Q: What does LC-ωPBE give for an O vacancy near the interface of amorphous SiO2 on monolayer MoS2 (2.5 Å into the amorphous SiO2 from interface 1, total charge 0, reaction: among the atoms of Si-Si + a free H atom, a step that breaks S-H and Si-Si and forms Si-O and Si-H) (remark: one path at one site in one model; a more direct path may be much lower; may include a change elsewhere in the stack; more than one step, with one saddle converged; not checked against measurements)?
A: The energy of the transition state relative to the neutral site alone and a free H atom is 0.31 eV.

Task: estimate the HISS result for oxygen vacancy near the a-SiO₂/a-InGaZnO₄ interface (model 2) (5.4 Å into the amorphous SiO2 from interface 1, total charge 0, reaction: Si-Si + a free H atom → Si• + H-Si, or a bridge of H) (remark: one path at one site in one model; a doubtful saddle; no saddle lies above both ends; not checked against measurements).
Answer: energy of the transition state relative to the neutral site alone and a free H atom 0.18 eV

Task: estimate the r²SCAN result for ordinary Si–O bond in the vicinity of the interface of amorphous HfO₂ on amorphous SiO₂ (1.3 Å into the amorphous SiO2 from interface 1, total charge 0, reaction: Si-O + a free H atom → Si• + H-O) (remark: one path at one site in one model; the bonds that change differ from those named; the path may cross electronic states; an end point may not be fully relaxed; more than one step, with one saddle converged; not checked against measurements).
Answer: energy of the transition state relative to the neutral site alone and a free H atom 1.92 eV

Task: estimate the HSE06 result for ordinary Si–O bond in the vicinity of the interface of amorphous La₂O₃ on amorphous SiO₂ (2.7 Å into the amorphous SiO2 from interface 1, total charge 0, reaction: Si-O + a free H atom → Si• + H-O) (remark: one path at one site in one model; an end point may not be fully relaxed; may include a change elsewhere in the stack; more than one step, with one saddle converged; not checked against measurements).
Answer: energy of the transition state relative to the neutral site alone and a free H atom 0.35 eV